Simulation summary

Calculations on one impact of a neutral 50 eV Ar atom on α-cristobalite SiO2(101) with 4.9 single silanols per nm², after adding 2.5 HCl per nm² (incident along the normal, aimed at a point 0.1 Å from the highest Si atom, on a line that passes 1.16 Å from H 0.5 Å above the top and 0.81 Å from O 0.1 Å below the top, slab at 0 K, depths below the host's highest atom, negative above it) with r²SCAN molecular dynamics (remark: one trajectory, not a mean) yield a distance from the projectile to its nearest atom (at 22.9 fs) of 1.60 Å, a distance from the projectile to its nearest atom (at 28.7 fs) of 1.80 Å, a distance from the projectile to its nearest atom (at 75.3 fs) of 2.82 Å, a distance from the projectile to its nearest atom (at 126.3 fs) of 3.19 Å, a distance from the projectile to its nearest atom (at 180.5 fs) of 2.81 Å and a distance from the projectile to its nearest atom (at 254.9 fs) of 3.53 Å. Calculations on one impact of a neutral 35 eV Ar atom on clean β-Si<sub>3</sub>N<sub>4</sub> (0001) surface after reconstruction (incidence ⊥ surface, N 1.78 Å off the incident axis at depth 0.8 Å, Si 0.46 Å off it at depth 1.9 Å, slab T = 0 K, depth from the top host atom (+ below, − above)) with r²SCAN molecular dynamics (remark: one trajectory, not a mean) yield a distance from the projectile to its nearest atom (at 1 fs) of 3.40 Å, a distance from the projectile to its nearest atom (at 6 fs) of 2.87 Å, a distance from the projectile to its nearest atom (at 11 fs) of 2.41 Å, a distance from the projectile to its nearest atom (at 16.2 fs) of 2.10 Å, a distance from the projectile to its nearest atom (at 21.9 fs) of 1.56 Å and a distance from the projectile to its nearest atom (at 24.9 fs) of 1.49 Å.